Calculated properties

According to Boltzmann equation in r²SCAN, with Sr's mass set to 137.3, scheelite-type MoSrO4 [No. 88] (temperature: 300, mass of: Sr, mass: 137.3) has an orientation-averaged phonon thermal conductivity at 300 K from the Boltzmann transport equation using r²SCAN and a modified mass for one element of 3.60 W/(m·K), a r2SCAN Boltzmann-transport lattice thermal conductivity κl along the best-conducting direction at 300 K after mass substitution on one element of 3.75 W/(m·K), a lowest directional κL at 300 K (r2SCAN, phonon BTE, mass of one element altered) of 3.28 W/(m·K), a κL,max/κL,min at 300 K (r²SCAN, BTE, mass of one element modified) of 1.14, an orientationally averaged lattice thermal conductivity κl at 300 K with monoisotopic elements and mass substitution on one species (Peierls–Boltzmann equation, r2SCAN) of 3.64 W/(m·K) and a mean relative phonon linewidth at 300 K (BTE, r2SCAN, one element's mass changed) of 2.11 %. At the DFT-r2SCAN level, Lu2Ba3O7 [No. 139] (remark: the magnetic order is undecided) shows a magnetic moment per atom of 0.17 Bohr magnetons per atom.